r2SCAN on HSE06 geometries run on rutile TiO2, Tc-for-Ti substitution (TcTi), charge -2, spin 3/2, about Cs symmetry, nucleus: O with 3 Ti at 1.87 to 2.03 Å, 4.58 Å from the atom with the most spin (remark: this charge is never the stable one; in a test radical the isotropic part was over 25% off the all-electron value) finished: ¹⁷O isotropic hyperfine coupling constant = 1.41 MHz, axial component of the ¹⁷O hyperfine tensor, (A∥ − A_iso)/2 = -0.77 MHz
DD-PBE0 on HSE06 geometries run on ferroelectric orthorhombic HfO2, La–vacancy defect pair (LaHf–VO), charge 0, spin 1/2, on the O site with 3 Hf at a mean 2.10 Å, about C1 symmetry, nucleus: O with 4 Hf at 2.04 to 2.25 Å, 5.47 Å from the atom with the most spin (remark: the electron may be partly the host's own) finished: ¹⁷O isotropic hyperfine coupling constant = -8.61 MHz, axial component of the ¹⁷O hyperfine tensor, (A∥ − A_iso)/2 = -1.49 MHz, C_Q(¹⁷O) = -1.05 MHz, ∫(ρ↑ − ρ↓) dV over the atom's Voronoi cell = 0.009 electrons
PBEsol on HSE06 geometries run on α-Al2O3 (R-3c), Ca–Si defect pair (CaAl–SiAl), charge -1, spin 1/2, about C1 symmetry, nucleus: O with 3 Al at 1.79 to 1.91 Å, 2.3 Å from the atom with the most spin (remark: this charge is never the stable one) finished: ¹⁷O isotropic hyperfine coupling constant = -83.6 MHz, axial component of the ¹⁷O hyperfine tensor, (A∥ − A_iso)/2 = -9.73 MHz, C_Q(¹⁷O) = 2.00 MHz, ∫(ρ↑ − ρ↓) dV over the atom's Voronoi cell = 0.075 electrons
DD-PBE0 on HSE06 geometries run on MgO (Fm-3m), Li–N defect pair (LiMg–NO), charge -1, spin 1/2, about C4v symmetry, nucleus: O with 6 Mg at 2.09 to 2.15 Å, 2.97 Å from the atom with the most spin, mean of 4 alike finished: ¹⁷O isotropic hyperfine coupling constant = -4.99 MHz, axial component of the ¹⁷O hyperfine tensor, (A∥ − A_iso)/2 = -2.77 MHz, C_Q(¹⁷O) = -0.10 MHz, ∫(ρ↑ − ρ↓) dV over the atom's Voronoi cell = 0.014 electrons